Crystal	System	Theory	Remark	E(+1/0) − E<sub>V</sub>, with E<sub>V</sub> of amorphous InGaZnO<sub>4</sub> [eV]
missing O atom near the interface of amorphous SiO<sub>2</sub> with amorphous InGaZnO<sub>4</sub>	2-coordinated site (all Si) in amorphous SiO<sub>2</sub>, 3.0 Å away from interface 2	r2SCAN meta-GGA	one site in one model; one charge is only metastable; the same calculation in HSE06 missed its lab check	1.66